First-principles data

When perovskite BaZrO3 with 1 Zn for Zr and 1 O vacancy in 8 formula units (lowest arrangement found, stress-free, space group Cm, pseudocubic axes a ≤ b ≤ c) is calculated with r2SCAN+rVV10 (remark: this method missed its lab check; the cell is polar, so this may be a frozen ferroelectric's response; its symmetry isn't settled), the soft-mode frequency along a is 127 cm-1, the soft-mode frequency along b is 127 cm-1, the soft-mode frequency along c is 86 cm-1, the soft-mode share of the ionic permittivity along a is 0.07, the soft-mode share of the ionic permittivity along b is 0.07 and the soft-mode share of the ionic permittivity along c is 0.22.